Simulation summary

Q: What does r2SCAN+rVV10 give for the etch step (*O)2SiF2 + FNO(g) → (*O)SiF3 + *ONO (FNO breaking the Si-O back bond) on (0001)-oriented α-quartz (SiO2) with 9.7 × 10¹⁴ geminal surface hydroxyls per cm² (1.44 nm² cell)?
A: The zero-point correction to the activation barrier (from the adsorbed state) is 0.01 eV, the zero-point correction to the transition-state energy (relative to the separated reactants) is 0.04 eV, the zero-point correction to the adsorption energy before reaction is 0.03 eV and the zero-point correction to the reaction energy (from the separated reactants to the product) is 0.05 eV.

Task: estimate the r2SCAN+rVV10 result for the etch step (*Ge)2(*SiCl)SiCl → the surface without it + SiCl2(g) (SiCl2 leaving, with its neighbour's Cl; Ge in place of two of the site's Si neighbours) on Cl-terminated Si(100)-(2×1), one Cl per dimer atom (1.18 nm² cell) (remark: the saddle may be that of another motion).
Answer: zero-point correction to the activation barrier -0.10 eV